formula  symmetry  system  theory  largest spin moment on one atom [μB]
Fe4NiPtB6  Amm2  1 + 1 superlattice  DFT (LDA)  0.695
MnBi₂Te₄ (manganese bismuth telluride)  -  isolated sheet, bilayer, one layer rotated by 180°, Te directly above Te  r²SCAN+rVV10  4.332